Calculated properties

DFT-PBE gives Si3CSn2 (space group P3m1) (at 2 GPa) a near-Fermi-level density of states (DOS, window half-width ≈ 0.2 eV) of 0.268 states/eV per atom.
DFT-r2SCAN predicts that Cs2 Cu1 I6 In1 (space group Fm-3m) (at 2 GPa) has a lowest zone-center optical phonon frequency (negative if imaginary) of -44.46 cm^-1.